Simulation summary

SnZr₂Se₃S₃ (P1, no. 1); HSE06+D3(BJ); cell volume per atom: 23.2 Å³/atom
BeO (beryllium monoxide) (F4̄3m, no. 216); DFT-r2SCAN (remark: without LO-TO splitting); highest optical phonon frequency at Γ: 701 cm^-1; vs experimental value: BeO (bromellite, P63mc): highest zone-centre phonon = 1097 cm⁻¹ (Raman)
Sc₅AuS₈ (F4̄3m, no. 216); PET-OMAD-S+D3(BJ) (machine-learned potential); bulk modulus K: 81 GPa
BaGaAlS₄ (P4/nbm, no. 125); DFT-HSE06; cell volume per atom: 26.0 Å³/atom
PtCoO2 (R-3m), at 5 GPa; DFT-HSE06; mean density of states in a window of roughly ±0.2 eV centred on EF: 0.062 states/eV per atom
SrCaSnO4 (Pmc21); vdW-DF3-opt1; cell volume per atom: 13.8 Å³/atom
CsGeF₃ (R3c, no. 161); GW (G0W0 from PBEsol); theoretical Eg: 6.91 eV
NaCu₂VSe₄ (P4̄2m, no. 111); PET-MAD-S 1.6 (machine-learned potential); E_f: -0.74 eV per atom
thortveitite-type indium digermanate; vdW-DF-cx; E_f: -1.64 eV per atom
Zr₂As (I4/mmm, no. 139); DFT-PBEsol; elastic constant C33: 258.9 GPa; elastic constant C44: 50.07 GPa; isotropic Poisson ratio (VRH): 0.323; longitudinal sound velocity vl (polycrystalline): 5.271 km s⁻¹; polycrystalline transverse sound velocity: 2.695 km s⁻¹; Debye temperature from elastic constants: 336.2 K
Be₂Zn₂TeSe₃ (Pm, no. 6); r²SCAN+D3(BJ)-ATM; electron band mass: 0.21 m0
Ga3NAs2 (I-4m2), +1.5% biaxial strain in the (001) plane; DFT-PBEsol; cell volume per atom: 18.6 Å³/atom
TaVB4 (Immm); HISS; theoretical Eg: 0.00 eV
Ni₂B (dinickel boride) (P6₃/mmc, no. 194); DFT (LDA); theoretical Eg: 0.00 eV; vs experimental value: Ni2B (I4/mcm): band gap = 0 eV (metallic, no gap)
ZrSi3CGe3 (Amm2); DFT-PBEsol; wavenumber of the lowest-lying optical phonon at the Brillouin zone centre (negative if imaginary): -74.99 cm^-1
MnCoNiZn (F-43m); HISS; theoretical Eg: 0.00 eV